First-principles data

formula; system; method; remark; result
single O atom inserted into amorphous Ti35Si22N43; in one cell, at the most stable site, with nearby atoms Si 1.71, Ti 2.09, Ti 2.14, Ti 2.17, Ti 2.30 Å away, without zero-point energy; PBEsol on rescaled r2SCAN geometries; "not checked against measurements; a site's energy may be too low, if the glass itself settled; a most stable site has a host atom moved to another place, and a lower one may have been missed; a learned potential made the glass"; solution energy at the most stable site (per atom, from triplet O2 gas) -4.28 eV
an extra H atom in amorphous TiSi; in one cell, at the most stable site, with nearby atoms Ti 1.84, Ti 1.90, Ti 1.94, Ti 1.96 Å away, without zero-point energy; RPBE on rescaled r2SCAN geometries; "not checked against measurements; a learned potential made the glass"; solution energy at the most stable site (per atom, from H2 gas) -0.34 eV
single O atom inserted into amorphous W36Si14N50; in one cell, at the most stable site, with nearby atoms Si 1.60, Si 1.65, W 2.65 Å away, without zero-point energy; DFT-r2SCAN; "not checked against measurements; a learned potential made the glass"; solution energy at the most stable site (per atom, from triplet O2 gas) -4.30 eV
an extra F atom in amorphous Ta2N; mean over cells, without zero-point energy; RPBE on rescaled r2SCAN geometries; "not checked against measurements; a cell of the glass isn't fully settled; a most stable site has a host atom moved to another place, and a lower one may have been missed; a learned potential made the glass"; solution energy at the most stable site (per atom, from F2 gas) -3.25 eV
single F atom inserted into amorphous Ta4N5; in one cell, at the most stable site, with nearby atoms Ta 2.08, Ta 2.27, Ta 2.30 Å away, without zero-point energy; RPBE on rescaled r2SCAN geometries; "not checked against measurements; a most stable site has a host atom moved to another place, and a lower one may have been missed; a learned potential made the glass"; solution energy at the most stable site (per atom, from F2 gas) -3.43 eV
single F atom inserted into amorphous Ru50Ta50; mean over cells, without zero-point energy; RPBE on rescaled r2SCAN geometries; "not checked against measurements; a learned potential made the glass"; solution energy at the most stable site (per atom, from F2 gas) -1.53 eV
single F atom inserted into amorphous WSi2; in one cell, at the most stable site, with nearby atoms Si 1.64, Si 2.47, Si 2.76 Å away, without zero-point energy; PBEsol on rescaled r2SCAN geometries; "not checked against measurements; a most stable site has a host atom moved to another place, and a lower one may have been missed; a learned potential made the glass"; solution energy at the most stable site (per atom, from F2 gas) -2.44 eV
single H atom inserted into amorphous Ta4N5; in one cell, at the most stable site, with nearby atoms Ta 2.01, Ta 2.24, Ta 2.31 Å away, without zero-point energy; DFT-r2SCAN; "not checked against measurements; a learned potential made the glass"; solution energy at the most stable site (per atom, from H2 gas) -0.25 eV
single F atom inserted into amorphous Ti35Si22N43; in one cell, at the most stable site, with nearby atoms Ti 2.02, Ti 2.02, N 2.59 Å away, without zero-point energy; RPBE on rescaled r2SCAN geometries; "not checked against measurements; a learned potential made the glass"; solution energy at the most stable site (per atom, from F2 gas) -3.63 eV
single O atom inserted into amorphous Al60Ti40; in one cell, at the most stable site, with nearby atoms Ti 1.95, Ti 1.95, Ti 1.98, Ti 2.16, Ti 2.19 Å away, without zero-point energy; RPBE on rescaled r2SCAN geometries; "not checked against measurements; a learned potential made the glass"; solution energy at the most stable site (per atom, from triplet O2 gas) -4.13 eV
single F atom inserted into amorphous Ti35Al15N50; in one cell, at the most stable site, with nearby atoms Al 1.81, Ti 2.05, N 2.52 Å away, without zero-point energy; RPBE on rescaled r2SCAN geometries; "not checked against measurements; a most stable site has a host atom moved to another place, and a lower one may have been missed; a learned potential made the glass"; solution energy at the most stable site (per atom, from F2 gas) -4.08 eV
single N atom inserted into amorphous WN; in one cell, at the most stable site, with nearby atoms W 1.99, W 1.99, W 2.07, W 2.23 Å away, without zero-point energy; PBEsol on rescaled r2SCAN geometries; "not checked against measurements; a learned potential made the glass"; solution energy at the most stable site (per atom, from N2 gas) -0.71 eV
single H atom inserted into amorphous Mo2C; mean over cells, without zero-point energy; DFT-r2SCAN; "not checked against measurements; a learned potential made the glass"; solution energy at the most stable site (per atom, from H2 gas) -0.15 eV
single H atom inserted into amorphous Ir45Ta55; in one cell, at the most stable site, with nearby atoms Ta 1.90, Ta 1.96, Ta 2.09, Ta 2.11 Å away, without zero-point energy; RPBE on rescaled r2SCAN geometries; "the same calculation in r2SCAN missed its lab check on diffusion barriers; a learned potential made the glass"; solution energy at the most stable site (per atom, from H2 gas) -0.20 eV
single Cl atom inserted into amorphous Ti35Si22N43; in one cell, at the most stable site, with nearby atoms Ti 2.47, Ti 2.51, N 2.54, Ti 2.57, Ti 2.65, N 2.78, Ti 3.04 Å away, without zero-point energy; DFT-r2SCAN; "not checked against measurements; the glass itself settled at a site, which makes this unsure; a most stable site has a host atom moved to another place, and a lower one may have been missed; a learned potential made the glass"; solution energy at the most stable site (per atom, from Cl2 gas) -1.13 eV
single O atom inserted into amorphous TaC; in one cell, at the most stable site, with nearby atoms Ta 2.02, Ta 2.09, Ta 2.10, Ta 2.10 Å away, without zero-point energy; RPBE on rescaled r2SCAN geometries; "not checked against measurements; the glass itself settled at a site, which makes this unsure; a most stable site has a host atom moved to another place, and a lower one may have been missed; a learned potential made the glass"; solution energy at the most stable site (per atom, from triplet O2 gas) -2.85 eV
an extra O atom in amorphous Ti37Al27C36; in one cell, at the most stable site, with nearby atoms Ti 1.96, Ti 1.98, Ti 2.01, Ti 2.04 Å away, without zero-point energy; DFT-r2SCAN; "not checked against measurements; the glass itself settled at a site, which makes this unsure; a site's energy may be too low, if the glass itself settled; a most stable site has a host atom moved to another place, and a lower one may have been missed; a learned potential made the glass"; solution energy at the most stable site (per atom, from triplet O2 gas) -4.73 eV
single C atom inserted into amorphous Ta2N; in one cell, at the most stable site, with nearby atoms Ta 2.24, Ta 2.28, Ta 2.31, Ta 2.37, Ta 2.40, Ta 2.41, Ta 2.54 Å away, without zero-point energy; DFT-r2SCAN; "not checked against measurements; a learned potential made the glass"; solution energy at the most stable site (per atom, from diamond) -1.13 eV
an extra Cl atom in amorphous Ti42Si8N50; in one cell, at the most stable site, with nearby atoms Ti 2.45, Ti 2.47, Ti 2.49, N 2.73, N 2.75, N 2.77, Ti 3.01 Å away, without zero-point energy; PBEsol on rescaled r2SCAN geometries; "not checked against measurements; a most stable site has a host atom moved to another place, and a lower one may have been missed; a learned potential made the glass"; solution energy at the most stable site (per atom, from Cl2 gas) -1.29 eV
an extra H atom in amorphous Ru50Ta50; in one cell, at the most stable site, with nearby atoms Ta 1.95, Ta 1.97, Ta 1.98, Ta 2.08 Å away, without zero-point energy; DFT-r2SCAN; "this method missed its lab check on diffusion barriers; a learned potential made the glass"; solution energy at the most stable site (per atom, from H2 gas) -0.46 eV
single O atom inserted into amorphous TiN; in one cell, at the most stable site, with nearby atoms Ti 1.91, Ti 1.95, Ti 2.31 Å away, without zero-point energy; DFT-r2SCAN; "not checked against measurements; a most stable site has a host atom moved to another place, and a lower one may have been missed; a learned potential made the glass"; solution energy at the most stable site (per atom, from triplet O2 gas) -5.11 eV
single O atom inserted into amorphous Ta4N; in one cell, at the most stable site, with nearby atoms Ta 2.02, Ta 2.05, Ta 2.09, Ta 2.14 Å away, without zero-point energy; DFT-r2SCAN; "not checked against measurements; a most stable site has a host atom moved to another place, and a lower one may have been missed; a learned potential made the glass"; solution energy at the most stable site (per atom, from triplet O2 gas) -4.39 eV
single F atom inserted into amorphous TaN; in one cell, at the most stable site, with nearby atoms Ta 2.16, Ta 2.16, N 2.50 Å away, without zero-point energy; PBEsol on rescaled r2SCAN geometries; "not checked against measurements; a learned potential made the glass"; solution energy at the most stable site (per atom, from F2 gas) -4.00 eV
single O atom inserted into amorphous WN; in one cell, at the most stable site, with nearby atoms W 1.98, W 2.07, W 2.14 Å away, without zero-point energy; DFT-r2SCAN; "not checked against measurements; the glass itself settled at a site, which makes this unsure; a learned potential made the glass"; solution energy at the most stable site (per atom, from triplet O2 gas) -2.68 eV
an extra H atom in amorphous Ti60Ni40; in one cell, at the most stable site, with nearby atoms Ti 1.85, Ti 1.87, Ti 1.89, Ti 1.89 Å away, without zero-point energy; RPBE on rescaled r2SCAN geometries; "the same calculation in r2SCAN missed its lab check on diffusion barriers; a learned potential made the glass"; solution energy at the most stable site (per atom, from H2 gas) -0.61 eV
single H atom inserted into amorphous TiN; in one cell, at the most stable site, with nearby atoms Ti 1.91, Ti 1.93, Ti 2.02, Ti 2.02 Å away, without zero-point energy; RPBE on rescaled r2SCAN geometries; "not checked against measurements; a learned potential made the glass"; solution energy at the most stable site (per atom, from H2 gas) -0.55 eV
an extra Cl atom in amorphous WN; mean over cells, without zero-point energy; RPBE on rescaled r2SCAN geometries; "not checked against measurements; a most stable site has a host atom moved to another place, and a lower one may have been missed; the glass itself settled at a site, which makes this unsure; a learned potential made the glass"; solution energy at the most stable site (per atom, from Cl2 gas) 0.43 eV
an extra O atom in amorphous Ta50N32O18; in one cell, at the most stable site, with nearby atoms Ta 1.95, Ta 2.05, Ta 2.19, Ta 2.44 Å away, without zero-point energy; RPBE on rescaled r2SCAN geometries; "not checked against measurements; a learned potential made the glass"; solution energy at the most stable site (per atom, from triplet O2 gas) -3.26 eV
single O atom inserted into amorphous Ru37Ta37N26; in one cell, at the most stable site, with nearby atoms Ru 2.04, Ta 2.05, Ta 2.11, Ta 2.12 Å away, without zero-point energy; DFT-r2SCAN; "not checked against measurements; a learned potential made the glass"; solution energy at the most stable site (per atom, from triplet O2 gas) -3.52 eV
single N atom inserted into amorphous Ti37Al27C36; in one cell, at the most stable site, with nearby atoms Al 1.93, Ti 2.08, Ti 2.10, Ti 2.17, Ti 2.24, Ti 2.25 Å away, without zero-point energy; RPBE on rescaled r2SCAN geometries; "not checked against measurements; a learned potential made the glass"; solution energy at the most stable site (per atom, from N2 gas) -1.80 eV
single N atom inserted into amorphous Ti42Si8N50; in one cell, at the most stable site, with nearby atoms Si 1.72, Ti 2.09, Ti 2.12, Ti 2.27, Ti 2.60 Å away, without zero-point energy; DFT-r2SCAN; "not checked against measurements; the glass itself settled at a site, which makes this unsure; a learned potential made the glass"; solution energy at the most stable site (per atom, from N2 gas) -2.26 eV
single O atom inserted into amorphous Ti42Si8N50; mean over cells, without zero-point energy; DFT-r2SCAN; "not checked against measurements; a learned potential made the glass"; solution energy at the most stable site (per atom, from triplet O2 gas) -4.76 eV